Simulation summary

An ultrathin sheet of VPO$_5$ (vanadyl phosphate) [No. 129] (2 layers) was studied in HSE06+D3, where its EA equals 5.6 eV.

A Li-for-Ge substitution (site 2 of 2) in ScGe$_2$BiSe$_5$ [No. 156] (1 in 8) was studied in HSE06 (remark: doubtful: it includes the strain energy of another functional's geometry), where its ΔE$_{sub}$ equals -1.8 eV.

Within r2SCAN, a neutral Au-site vacancy (next to 1 Au, 5 Hf and 4 Rh) in Au$_3$RhHf$_2$ [No. 99] (24-atom cell, from the pure elements) (remark: doubtful) is found to have an energy of formation of 1.9 eV.

Within HLE17, Y$_3$PSb$_2$(100) surface [No. 139] (6.3 Å film) is found to have a calculated E$_{gap}$ of 0.0 eV.